Simulation summary

crystal; system; functional; net spin on all the Ca atoms [electrons]; net spin on all the Ga atoms [electrons]; net spin on all the Ge atoms [electrons]; net spin on all the O atoms [electrons]
monoclinic gallium(III) oxide; Ca dopant on a Ga site next to a Ge dopant on a Ga site, +1 charge state, spin-1/2, at Ga sites with 4 and 6 O neighbors at average distances of 1.84 and 2.00 Å respectively, near-C1 symmetry; PBEsol on HSE06 geometries; 0.00; -0.01; 0.00; 1.01